DFT (LDA) predicts that AlN in the flat-layer P6_3/mmc-type hexagonal structure (planarity imposed), 8.33% of cation sites occupied by Dy (σ = 0, single SQS configuration, Al44Dy4N48) (remark: not checked against measurements) has an energy relative to the wurtzite phase of 180.7 meV per formula unit.
HSE06 ΔSCF on r²SCAN+rVV10 geometries gives a surface O atom (bonded to Si; accepting an H bond from N, accepting 2 H bonds from O; 0.1 Å below the adsorbate-free surface's top heavy atom) beside reacted HNEtMe (turned into C3H10N (with H from the slab, with no bond to the surface)) on α-cristobalite SiO2(101) with 4.9 Q³ silanols/nm² (adsorbate coverage of 0.61 per nm²) (remark: its lab check passed, but had no case like this; other products may be lower) a core-level O 1s binding energy (from the vacuum level of the adsorbate-free surface, calibrated to one measured line) of 535.75 eV and a core-level O 1s binding-energy shift (relative to the substrate's own line) of -2.21 eV.
PBEsol on r²SCAN+rVV10 geometries predicts that rutile-phase TiO2 containing 2 Sc in place of Ti and 1 vacant O site per 8 formula units ((101) film strained to lattice-match RuO2, minimum-energy configuration among those sampled, P1 space group, ideal rutile coordinate system) (remark: this method missed its lab check) has an optical permittivity along a of 5.99, an optical permittivity along b of 5.80 and an optical permittivity along c of 6.48.
r²SCAN+rVV10 predicts that wurtzite GaN with Mg on an Ga site and O on an N site, paired, at the 180° domain wall on (10-10) (m-plane IDB*, defect in the 0 charge state at (0.333, 0.667, 0) + (0.333, 0.667, -0.5), nonpolar parent setting, areal density 1/(99 Å²)) (remark: not checked against measurements) has a binding energy to the wall (positive if they attract) of -0.032 eV and a size of its energy difference between the two domains of 0.467 eV.
DLPNO-CCSD(T)/CBS//B3LYP-D4 plus ωB97M-V/SMD solvation with no outer waters and a literature proton hydration energy gives the aqueous equilibrium [Au(NH3)(H2O)]⁺ ⇌ [Au(NH3)(OH)] + H⁺ (remark: the same calculation in ωB97M-V/SMD missed its lab check; the method's mean absolute error on like measurements is 4.4 log units) a pKa at 25 °C of 4.0.
DFT-r2SCAN gives Ru on Hf's site in monoclinic HfO2 in P21/c (net spin 2 μB at charge +2 and 3 μB at charge +1) (remark: a lower electronic state was found; the host also self-traps holes; such energies were too low in their lab check) a vertical photoionization energy (hole release from charge +2) of 1.34 eV.
RPBE predicts that phosphorus at the coincidence-lattice interface between Mo(110) and bcc Ta(110) (one solute per 0.63 nm² of interface, lattice-matched at 9:8 surface cells with a 19.5° twist, mismatch strain of 1.1% and 1.1% taken up by Ta) (remark: not checked against measurements; an idealized interface, with no sites tried inside the Ta; an atom of the conductor has entered the other material) has a segregation energy from a substitutional site in bulk Mo (negative if bound) (most stable site) of -1.82 eV.
ωB97M-V/SMD//B3LYP-D4 predicts that the wet-etch step in which H3PO4 in water breaks the Ge-Te bond of the GeTe cluster model GeH2(OH)-TeGeH3 (with 3 extra water molecules treated explicitly, 1 mol L⁻¹ etchant, direct pathway involving no adduct) (remark: this method missed its lab check; the vibrations don't confirm a saddle) has a Gibbs energy barrier at 25 °C (largest rise from the reactants or any minimum reached first) of 73.5 kJ/mol, a log10 of the Eyring rate per bond in s⁻¹ (25 °C, 1 mol/L of etchant) of -0.1 and a log10 of the second-order Eyring rate constant per bond in L mol⁻¹ s⁻¹ (25 °C, dilute limit) of -0.1.
r²SCAN ΔSCF gives a P dopant on a Si site in β-Si3N4 (charge -1, atom: N with 2 Si at 1.62 Å, 1.8 Å from the defect) (remark: such values missed their lab check) a core-level N 1s binding-energy shift (relative to the same site in the perfect crystal) of -3.08 eV, a core-level N 1s binding-energy shift (relative to the mean over N's sites in the perfect crystal) of -3.38 eV, an initial-state part of the N 1s shift (relative to the same site in the perfect crystal) of -2.92 eV and a final-state (screening) part of the N 1s shift (relative to the same site in the perfect crystal) of -0.16 eV.
rev-vdW-DF2//r²SCAN+rVV10 predicts that SiMe3Cl adsorbed on GaN(0001), with OH on three in four of the top Ga atoms and H2O on the rest (adsorbed as the whole molecule, 0.95 per square nanometre) (remark: not checked against measurements; the slab has an unscreened polarization field; the surface is metastable, as it has a lower form; at best metastable, as a reacted form is lower in r2SCAN+rVV10) has an adsorption energy (negative if bound) of -0.39 eV.
DFT-r2SCAN gives an O atom (bonded to 2 In and 1 Zn; 3.68 Å from the defect) at an O vacancy holding two H (charge +2; as one H on metal and a hydroxyl; the missing O was bonded to 2 In and 1 Ga; nearest metals Ga at 1.7 Å, In at 2.1 Å, Zn at 3.2 Å, In at 3.3 Å and Zn at 3.4 Å) in amorphous In-Ga-Zn-O (In:Ga:Zn = 5:1:6) (remark: not checked against measurements; a learned potential made the glass; without the cell's charged background, about 0.2 eV higher per unit of positive charge; with the core hole its sign may differ) an initial-state O 1s binding-energy shift (relative to its element's mean in the defect-free film) of -0.56 eV and an initial-state O 1s binding-energy shift (relative to the same atom without the defect) of 0.13 eV.
scalar-relativistic r²SCAN predicts that the Cr–Nb pair (neutral atoms, isolated) (lowest-energy electronic solution found, vs. two non-interacting atoms) (remark: not checked against measurements) has an interaction energy (1.2 Å apart) of 30.65 eV, an interaction energy (1.3 Å apart) of 15.96 eV, an interaction energy (1.4 Å apart) of 7.358 eV, an interaction energy (1.5 Å apart) of 2.645 eV, an interaction energy (1.6 Å apart) of 0.375 eV and an interaction energy (1.8 Å apart) of -1.337 eV.
PW6B95-D3(BJ)//ωB97X-D3(BJ) (ωB97X-V for some structures) predicts that the exit-channel complex of the gas-phase MoCl5 + AlH3 → MoHCl4 + AlH2Cl ligand exchange (doublet spin state) (remark: not checked against measurements) has an enthalpy at 298 K relative to the separated reactants of -255.9 kJ/mol.
BEEF-vdW on rescaled rev-vdW-DF2 geometries predicts that Mg in place of one Al atom 5.4 Å below the Al-terminated Al3Ti(110) surface (remark: the same calculation in rev-vdW-DF2 missed its lab check on pure metals) has a substitution energy (Mg taken from solid Mg, Al returned to solid Al) of 1.13 eV.
ωB97M-V without VV10//ωB97X-D3(BJ) predicts that gaseous AlMe3(NCMe) (name: (acetonitrile)trimethylaluminium) has a dipole moment of 8.01 D.
DFT-r2SCAN predicts that C on O's site next to C on O's site in α-Al2O3 in R-3c (charge +2, C1 symmetry) has a bond length C-C (at the defect) of 1.252 Å and a net spin moment of 0 μB.
DD-PBE0 on HSE06 geometries predicts that a pair made of an O self-interstitial and an Al dopant on a Ga site in monoclinic Ga2O3 (charge -1, spin 1/2, on the Ga site with 6 O at a mean 2.00 Å, about C1 symmetry, nucleus: Al with 6 O at 1.81 to 2.02 Å, part of the defect, 3.47 Å from the atom with the most spin) (remark: this charge is never the stable one) has a quadrupole coupling eQVzz/h of ²⁷Al of -6.31 MHz and a net spin on the atom (in its Voronoi cell) of 0.001 electrons.
optB88-vdW//r²SCAN+rVV10 gives the reaction H2 → H* + H* on clean Ru(0001) (slab cell with a surface area of 1.01 nm²) (remark: not checked against measurements) a reaction energy (from the separated reactants to the adsorbed products) of -1.04 eV.
rev-vdW-DF2 gives ZnZr2 in I4/mmm, No. 139 (remark: not checked against measurements; has imaginary modes) a harmonic enthalpy of formation at 298 K of -0.183 eV/atom.
transition-state theory on optB88-vdW//r²SCAN+rVV10 predicts that the reaction [C6H5N]H* + WF6 → [C6H5N]WF5* + HF at a full inhibitor layer of aniline (bound by aniline → C6H6N* + ½ H2; 4.5 per nm²), less one molecule per cell, on clean TiN(100) (cell footprint 1.78 nm², gas pressure set to 10 Pa) (remark: not checked against measurements; from a constrained structure, not a true saddle; the adsorbed precursor is ionized, so this holds only at about one per cell; the top may be a constrained point on the way into the layer; with estimated vibrations) has a log10 of the rate constant of the reaction from the adsorbed state in s⁻¹ (400 °C) of 8.7.
r²SCAN+rVV10 predicts that the reaction MoCl5 → MoCl4* + Cl* on clean NiAl(110) (slab cell with a surface area of 0.92 nm²) (remark: not checked against measurements) has a reaction energy (from the separated reactants to the adsorbed products, with the surface annealed) of -3.84 eV.
ωB97X-D3(BJ) gives gaseous CF3COF⁺ (doublet, cation of: trifluoroacetyl fluoride) a lowest Hirshfeld spin population on one C atom of 0.17, a highest Hirshfeld spin population on one C atom of 0.18 and a Hirshfeld spin population on the O atom of 0.33.
transition-state theory on rev-vdW-DF2//r²SCAN+rVV10 gives the reaction [C2H5O]* + Mo(CO)6 → [C2H5O]Mo(CO)5* + CO at a full inhibitor layer of ethanol (bound by EtOH → C2H5O* + ½ H2; 5.9 per nm²) on clean Mo(110) (cell footprint 1.54 nm², gas pressure set to 10 Pa) (remark: not checked against measurements; from a constrained structure, not a true saddle; the separated products may be too high; the top may be a constrained point on the way into the layer; with estimated vibrations) a log10 of the net rate per site in s⁻¹, ignoring competing reactions (150 °C) of -23.7, a log10 of the net rate per site in s⁻¹, ignoring competing reactions (250 °C) of -19.8 and a log10 of the net rate per site in s⁻¹, ignoring competing reactions (350 °C) of -17.1.
HSE06 ΔSCF on r²SCAN+rVV10 geometries predicts that an O atom (in C4H12HfO4; bonded to C and Hf; O-C 1.40 Å, O-Hf 1.95 Å) of reacted Hf(OMe)4 (inserted into a surface Ge-Si bond) on H/Si0.5Ge0.5(100)-(2×1) with two H per dimer, one on each atom (adsorbate coverage of 0.82 per nm²) (remark: not checked against measurements; one random arrangement of the alloy; other products may be lower) has a core-level O 1s binding-energy shift (relative to O bonded to C and Hf in gaseous Hf(OMe)4) of -0.99 eV.
scalar-relativistic LDA predicts that the Na–La pair (neutral atoms, isolated) (lowest-energy electronic solution found, vs. two non-interacting atoms) (remark: not checked against measurements) has an interaction energy (0.5 Å apart) of 1132.3 eV, an interaction energy (0.6 Å apart) of 665.4 eV, an interaction energy (0.7 Å apart) of 402.1 eV, an interaction energy (0.8 Å apart) of 244.5 eV, an interaction energy (0.9 Å apart) of 153.5 eV and an interaction energy (1 Å apart) of 100.8 eV.
r²SCAN+rVV10 gives Dy-substituted m-phase Hf0.5Zr0.5O2 (P21/c) with a Dy cation fraction of 6.25% and a compensating O-vacancy fraction of 1.56% (σ = 0, single SQS configuration, Hf15Zr15Dy2O63) a mean Bader charge of Dy of 2.20 e, a mean Bader charge of Hf of 2.72 e, a mean Bader charge of Zr of 2.68 e and a mean Bader charge of O of -1.35 e.
ωB97M-V//r²SCAN+rVV10 gives the reaction Si2H6(g) → SiH3* + SiH3* (dissociative adsorption) at two neighbouring atoms of a step's edge (bare Si and bare Si) on stepped (000-1) surface of 4H-SiC (bilayer step height), all other surface sites capped by H (lateral cell area of 2.62 nm²) (remark: not checked against measurements; a structure isn't fully relaxed; its electronic state is in doubt) a reaction energy (from the separated reactants to the product) of -3.20 eV.
LDA on r²SCAN+rVV10 geometries predicts that Ta in place of Hf paired with N in place of O at the 180° domain wall on (010) in polar orthorhombic (Pca21) Hf0.5Zr0.5O2 (with the tetragonal pattern reversed and the polar layers in register, which is locally Pbca, cations ordered in planes that alternate along c, charge 0, defect at (0, 0, 0) and (0.25, -0.25, -0.25) of the non-polar parent's cell, 3-fold O site, one defect per 53 Å² of wall) (remark: not checked against measurements) has a binding energy to the wall (positive if they attract) of -0.004 eV and a size of its energy difference between the two domains of 0.330 eV.
DFT (LDA) gives polar orthorhombic (Pca21) ZrO2 with Mg on 3.12% of the cation sites and compensating vacancies on 1.56% of the O sites ((001) film at -3% biaxial strain, one quasi-random Zr31MgO63 cell, uniform polarization reversal through the tetragonal structure) (remark: not checked against measurements) a switching barrier of 26.2 meV per formula unit, an energy of the reversed state relative to the start, with the dopants left in place of 10.7 meV per formula unit and a spontaneous polarization (half the charge switched along c) of 59.1 μC/cm².
ωB97X-D3(BJ) predicts that gaseous P(SiH3) (name: (silyl)phosphorus) has a zero-point energy of 0.684 eV, a lowest harmonic wavenumber of 473 cm-1 and a highest harmonic wavenumber of 2241 cm-1.
RPBE gives a single Mo adatom on fcc Co(100) an energy change on exchange with a surface atom of -0.441 eV.
HSE06 on r²SCAN geometries predicts that an O atom (neighbours Ga at 1.85 Å (which has 4 O), Ga at 1.97 Å (5 O), In at 2.13 Å (6 O); 2.36 Å from the defect) at an O vacancy holding one H (charge +1; as H on metal; the missing O was bonded to 2 Ga and 1 Zn; nearest metals Ga at 1.9 Å, Zn at 1.9 Å, Ga at 2.4 Å, Ga at 2.4 Å and Ga at 3.4 Å) in amorphous In-Ga-Zn oxide (In:Ga:Zn = 2:1:1) (remark: such values missed their lab check; a learned potential made the glass) has a quadrupole coupling C_Q of ¹⁷O of 5.09 MHz and a field-gradient asymmetry η of 0.56.